Compound  Case  Theory  Remark  Result
bare MgO (100) substrate  Cl atom (bonded to Si, and to Mg of the surface; Cl-Si 2.27 Å, Cl-surface Mg 2.55 Å; one of 2 alike) of intact adsorbed Si2Cl6, coverage 0.71 per nm²  r2SCAN on r2SCAN+rVV10 geometries  a bond of the surface opens  Bader charge on Cl in the ground state -0.77 e; Bader atomic charge q(Cl) in the core-hole final state, hole charge counted -0.04 e; gain in QTAIM electron population of the adsorbate due to the core hole (exaggerates the charge transfer) 0.12
(2×1)-reconstructed Si(100) surface with each dimer atom capped by one H  Cl atom (in ClOS; bonded to S) of reacted SOCl2 (split into ClOS (on Si) and Cl (on Si)), coverage 0.85 per nm²  r2SCAN on r2SCAN+rVV10 geometries  other products may be lower  Bader charge on Cl in the ground state -0.28 e
adsorbate-free Cu(111)  Cl atom (bonded to As, and to Cu of the surface) of intact adsorbed AsCl3, coverage 1.14 per nm²  r2SCAN on r2SCAN+rVV10 geometries  at best metastable, as a reacted form is lower  Bader charge on Cl in the ground state -0.46 e; Bader atomic charge q(Cl) in the core-hole final state, hole charge counted 0.00 e; gain in QTAIM electron population of the adsorbate due to the core hole (exaggerates the charge transfer) 0.77
hydroxylated monoclinic HfO2(001), with 7.6 bridging OH per nm²  Cl atom (in Cl3Hf; bonded to Hf; one of 2 alike) of the adsorbed product of the step O-H* + HfCl4 → O-HfCl3* + HCl, coverage 0.95 per nm²  r2SCAN on r2SCAN+rVV10 geometries  the product may have lower forms  Bader charge on Cl in the ground state -0.66 e; Bader atomic charge q(Cl) in the core-hole final state, hole charge counted 0.08 e; gain in QTAIM electron population of the adsorbate due to the core hole (exaggerates the charge transfer) 0.20; range of initial-state Cl 2p3/2 core-level shifts among like atoms (max − min) 0.09 eV
adsorbate-free Ir(111)  Cl atom (in Cl3OW; bonded to W) of reacted WOCl4 (split into Cl3OW (on Ir) and Cl (on Ir)), coverage 0.98 per nm²  r2SCAN on r2SCAN+rVV10 geometries  other products may be lower  Bader charge on Cl in the ground state -0.51 e
amorphous Al₂O₃ surface with OH at an areal density of 7.2 nm⁻²  Cl atom (bonded to Hf; accepting an H bond from O; Cl-Hf 2.47 Å; one of 2 alike) of intact adsorbed HfCl4, coverage 0.90 per nm²  r2SCAN on r2SCAN+rVV10 geometries  one small patch, and a learned potential made the glass; the surface is metastable, as it has a lower form; a bond of the surface opens  Bader charge on Cl in the ground state -0.67 e; Bader atomic charge q(Cl) in the core-hole final state, hole charge counted 0.05 e; gain in QTAIM electron population of the adsorbate due to the core hole (exaggerates the charge transfer) 0.18; range of initial-state Cl 2p3/2 core-level shifts among like atoms (max − min) 0.18 eV
Ru(0001) with one hcp-bound O atom per four top-layer Ru atoms (2×2 periodicity)  Cl atom (in Cl3Ti; bonded to Ti, and to Ru of the surface; one of 2 alike) of the adsorbed product of the step TiCl4 → TiCl3* + Cl*, coverage 0.99 per nm²  r2SCAN on r2SCAN+rVV10 geometries  the product may have lower forms  Bader charge on Cl in the ground state -0.55 e; Bader atomic charge q(Cl) in the core-hole final state, hole charge counted -0.01 e; gain in QTAIM electron population of the adsorbate due to the core hole (exaggerates the charge transfer) 0.60
clean surface of InGaZnO₄ in the amorphous phase  Cl atom (bonded to Ti) of intact adsorbed TiCl4, coverage 0.86 per nm²  r2SCAN on r2SCAN+rVV10 geometries  one small patch, and a learned potential made the glass  Bader charge on Cl in the ground state -0.48 e; Bader atomic charge q(Cl) in the core-hole final state, hole charge counted 0.11 e; gain in QTAIM electron population of the adsorbate due to the core hole (exaggerates the charge transfer) 0.33
0.5 ML O(3-fold hollow)/Mo(110)-(2×1)  Cl atom (in BCl2; bonded to B) of reacted BCl3 (split into BCl2 (on Mo and O) and Cl (on Mo)), coverage 0.89 per nm²  r2SCAN on r2SCAN+rVV10 geometries  other products may be lower  Bader charge on Cl in the ground state -0.69 e; Bader atomic charge q(Cl) in the core-hole final state, hole charge counted -0.01 e; gain in QTAIM electron population of the adsorbate due to the core hole (exaggerates the charge transfer) 0.50
bare W(110)  Cl atom (bonded to Mo, and to W of the surface; one of 2 alike) of intact adsorbed MoCl5, coverage 0.88 per nm²  r2SCAN on r2SCAN+rVV10 geometries  may be in another magnetic state; at best metastable, as a reacted form is lower  Bader charge on Cl in the ground state -0.56 e; Bader atomic charge q(Cl) in the core-hole final state, hole charge counted -0.05 e; gain in QTAIM electron population of the adsorbate due to the core hole (exaggerates the charge transfer) 0.67
an extra Cl atom in amorphous Ti42Si8N50  in one cell, at the most stable site, with nearby atoms Ti 2.44, Ti 2.55, Ti 2.62, Ti 2.75 Å away  r2SCAN  a most stable site has a host atom moved to another place, and a lower one may have been missed; a learned potential made the glass  Bader atomic charge q(Cl) -0.81 e; estimated partial volume per Cl atom 10.0 Å3; maximum atomic displacement in the host (occurring for N) 2.23 Å
bare TiN(100)  Cl atom (bonded to Ti of the surface) of reacted SiMe3Cl (split into C3H9Si (on N and Ti) and Cl (on Ti)), coverage 0.86 per nm²  r2SCAN on r2SCAN+rVV10 geometries  other products may be lower  Bader charge on Cl in the ground state -0.74 e; Bader atomic charge q(Cl) in the core-hole final state, hole charge counted -0.03 e; gain in QTAIM electron population of the adsorbate due to the core hole (exaggerates the charge transfer) 0.35